{"compound": "cubic CoSi", "space_group": "#198", "system": "Si excess of 0.2 at.%", "method": "RPBE + transition-state theory with r²SCAN vibrations", "remark": "the same calculation in r2SCAN missed its lab check on diffusion in compounds; a lower path may exist", "Ea of the net-transport (non-tracer) diffusivity of Si at 300 °C [eV]": 3.60}
{"compound": "Ta2Si", "space_group": "I4/mcm", "system": "stoichiometric crystal", "method": "RPBE + transition-state theory with r²SCAN vibrations", "remark": "the same calculation in r2SCAN missed its lab check on diffusion in compounds; a lower path may exist", "Arrhenius activation energy of the basal-plane mass-transport diffusion coefficient of Si (not the tracer coefficient) at 300 °C [eV]": 6.09, "lg(D⊥c/(cm²/s)) of Si, net-transport non-tracer diffusivity, T = 100 °C": -81.4, "lg(D⊥c/(cm²/s)) of Si, net-transport non-tracer diffusivity, T = 300 °C": -52.7, "lg(D⊥c/(cm²/s)) of Si, net-transport non-tracer diffusivity, T = 400 °C": -44.7}
{"compound": "orthorhombic ZrSi", "space_group": "#63", "system": "Zr excess of 0.2 at.%", "method": "RPBE + transition-state theory with r²SCAN vibrations", "remark": "the same calculation in r2SCAN missed its lab check on diffusion in compounds; a lower path may exist", "Arrhenius activation energy of the b-axis net-transport diffusion coefficient (not the tracer one) of Si at 300 °C [eV]": 4.13, "log10 D_Si (cm²/s) at 100 °C, ∥ b, net transport, not tracer": -58.0, "log10 D_Si (cm²/s) at 300 °C, ∥ b, net transport, not tracer": -38.4, "log10 D_Si (cm²/s) at 400 °C, ∥ b, net transport, not tracer": -33.1}
{"compound": "TiSi2", "space_group": "Cmcm", "system": "0.2 at.% excess Ti", "method": "r²SCAN + transition-state theory with r²SCAN vibrations", "remark": "this method missed its lab check on diffusion in compounds; leaves out a mechanism that could be faster; a lower path may exist", "Arrhenius activation energy of the b-axis net-transport diffusion coefficient (not the tracer one) of Si at 300 °C [eV]": 1.84, "log10 D_Si (cm²/s) at 100 °C, ∥ b, net transport, not tracer": -27.4, "log10 D_Si (cm²/s) at 300 °C, ∥ b, net transport, not tracer": -18.7, "log10 D_Si (cm²/s) at 400 °C, ∥ b, net transport, not tracer": -16.3, "D0 of Si for net transport (not tracer), ∥ b [cm²/s]": 0.003, "activation volume ΔV* of the net-transport diffusion coefficient of Si along b (not the tracer coefficient) [atomic volumes]": 0.58}
{"compound": "tetragonal Pt2Si", "space_group": "#139", "system": "no deviation from stoichiometry", "method": "RPBE + transition-state theory with r²SCAN vibrations", "remark": "the same calculation in r2SCAN missed its lab check on diffusion in compounds; a lower path may exist", "activation energy for net-transport (non-tracer) diffusion of Si along the c axis at 300 °C [eV]": 3.34, "log10 of the mass-transport (non-tracer) diffusion coefficient of Si along the c axis in cm²/s at 100 °C": -45.8, "log10 of the mass-transport (non-tracer) diffusion coefficient of Si along the c axis in cm²/s at 300 °C": -30.1, "log10 of the mass-transport (non-tracer) diffusion coefficient of Si along the c axis in cm²/s at 400 °C": -25.7}
{"compound": "orthorhombic RhSi", "space_group": "#62", "system": "no deviation from stoichiometry", "method": "PBEsol + transition-state theory with r²SCAN vibrations", "remark": "the same calculation in r2SCAN missed its lab check on diffusion in compounds; a lower path may exist", "Arrhenius activation energy of the b-axis net-transport diffusion coefficient (not the tracer one) of Si at 300 °C [eV]": 3.14, "log10 D_Si (cm²/s) at 100 °C, ∥ b, net transport, not tracer": -43.8, "log10 D_Si (cm²/s) at 300 °C, ∥ b, net transport, not tracer": -29.0, "log10 D_Si (cm²/s) at 400 °C, ∥ b, net transport, not tracer": -24.9}
{"compound": "HfSi", "space_group": "Pnma", "system": "0.2 at.% excess Si", "method": "RPBE + transition-state theory with r²SCAN vibrations", "remark": "the same calculation in r2SCAN missed its lab check on diffusion in compounds; a lower path may exist", "activation energy for net-transport (non-tracer) diffusion of Si along the c axis at 300 °C [eV]": 3.30, "log10 of the mass-transport (non-tracer) diffusion coefficient of Si along the c axis in cm²/s at 100 °C": -50.2, "log10 of the mass-transport (non-tracer) diffusion coefficient of Si along the c axis in cm²/s at 300 °C": -34.7, "log10 of the mass-transport (non-tracer) diffusion coefficient of Si along the c axis in cm²/s at 400 °C": -30.4}
{"compound": "orthorhombic HfSi2", "space_group": "#63", "system": "no deviation from stoichiometry", "method": "r²SCAN + transition-state theory with r²SCAN vibrations", "remark": "this method missed its lab check on diffusion in compounds; a lower path may exist", "diffusion activation energy Q of Si along [100] for net transport, not tracer diffusion, at 300 °C [eV]": 2.18, "log₁₀(Da / cm² s⁻¹) for net Si transport at 100 °C (non-tracer)": -31.0, "log₁₀(Da / cm² s⁻¹) for net Si transport at 300 °C (non-tracer)": -20.8, "log₁₀(Da / cm² s⁻¹) for net Si transport at 400 °C (non-tracer)": -17.9, "pre-exponential factor of the net-transport (not tracer) diffusion coefficient of Si along a [cm²/s]": 0.03, "activation volume of the non-tracer, net-transport diffusivity of Si in the [100] direction [atomic volumes]": 0.79}
{"compound": "Zr2Si", "space_group": "I4/mcm", "system": "0.2 at.% excess Si", "method": "RPBE + transition-state theory with r²SCAN vibrations", "remark": "the same calculation in r2SCAN missed its lab check on diffusion in compounds; a lower path may exist", "activation energy for net-transport (non-tracer) diffusion of Si along the c axis at 300 °C [eV]": 2.59, "log10 of the mass-transport (non-tracer) diffusion coefficient of Si along the c axis in cm²/s at 100 °C": -37.6, "log10 of the mass-transport (non-tracer) diffusion coefficient of Si along the c axis in cm²/s at 300 °C": -25.3, "log10 of the mass-transport (non-tracer) diffusion coefficient of Si along the c axis in cm²/s at 400 °C": -21.9}
{"compound": "RuSi", "space_group": "Pm-3m", "system": "0.2 at.% excess Ru", "method": "PBEsol + transition-state theory with r²SCAN vibrations", "remark": "the same calculation in r2SCAN missed its lab check on diffusion in compounds; a lower path may exist", "Ea of the net-transport (non-tracer) diffusivity of Si at 300 °C [eV]": 1.99, "log₁₀(D / cm² s⁻¹) for net Si transport at 100 °C (non-tracer)": -30.4, "log₁₀(D / cm² s⁻¹) for net Si transport at 300 °C (non-tracer)": -21.0, "log₁₀(D / cm² s⁻¹) for net Si transport at 400 °C (non-tracer)": -18.4}
{"compound": "tetragonal LaSi2", "space_group": "#141", "system": "no deviation from stoichiometry", "method": "r²SCAN + transition-state theory with r²SCAN vibrations", "remark": "this method missed its lab check on diffusion in compounds; leaves out a mechanism that could be faster; a lower path may exist", "Arrhenius activation energy of the basal-plane mass-transport diffusion coefficient of Si (not the tracer coefficient) at 300 °C [eV]": 1.35, "lg(D⊥c/(cm²/s)) of Si, net-transport non-tracer diffusivity, T = 100 °C": -20.3, "lg(D⊥c/(cm²/s)) of Si, net-transport non-tracer diffusivity, T = 300 °C": -13.9, "lg(D⊥c/(cm²/s)) of Si, net-transport non-tracer diffusivity, T = 400 °C": -12.2, "basal-plane Arrhenius prefactor of the net-transport diffusivity of Si, not tracer [cm²/s]": 0.009, "basal-plane activation volume ΔV* of the net-transport diffusion coefficient of Si (not the tracer coefficient) [atomic volumes]": 0.61}
{"compound": "CaSi", "space_group": "Cmcm", "system": "0.2 at.% excess Si", "method": "PBEsol + transition-state theory with r²SCAN vibrations", "remark": "the same calculation in r2SCAN missed its lab check on diffusion in compounds; a lower path may exist", "Arrhenius activation energy of the b-axis net-transport diffusion coefficient (not the tracer one) of Si at 300 °C [eV]": 1.47, "log10 D_Si (cm²/s) at 100 °C, ∥ b, net transport, not tracer": -23.5, "log10 D_Si (cm²/s) at 300 °C, ∥ b, net transport, not tracer": -17.1, "log10 D_Si (cm²/s) at 400 °C, ∥ b, net transport, not tracer": -15.0}